When a surface O atom (bonded to 2 Hf, and to Ga of the adsorbate; 0.7 Å below the adsorbate-free surface's top heavy atom) beside the adsorbed product of the step O-GaEt2* + H2O → O-GaEt(OH)* + C2H6 (earlier: GaEt3 binds at O-H and loses Et as C2H6) on hydroxyl-covered monoclinic HfO2(-111) with OH densities of 2.3 nm⁻² (terminal) and 2.3 nm⁻² (bridging) (coverage 0.76 per nm²) is calculated with HSE06 ΔSCF on r2SCAN+rVV10 geometries (remark: its lab check passed, but had no case like this; the product may have lower forms), the O 1s binding energy (referenced to the vacuum level of the adsorbate-free surface, calibrated to one measured line) is 535.13 eV and the XPS chemical shift of O 1s from the substrate component is -0.07 eV.